{"compound": "O₂Si≡Si• centre near the SiO₂/Si(001) interface, model 2", "system": "0.9 Å into the amorphous SiO2 from interface 1, total charge -1, reaction: Si-H → H in one of that atom's back bonds", "method": "DFT (r2SCAN)", "remark": "one path at one site in one model; the bonds that change differ from those named; the same calculation in HSE06 missed its lab check", "energy of the transition state relative to the neutral passivated site alone and an electron at the conduction edge of Si [eV]": 2.54}